First-principles data

| compound | observed | method | remark | site-resolved spin magnetic moment of Dy [μB] |
|---|---|---|---|---|
| alpha-Dy | ordered moment 10 μB (hcp, for Dy, approximate) | B3LYP | 4f moments left out | 0.35 |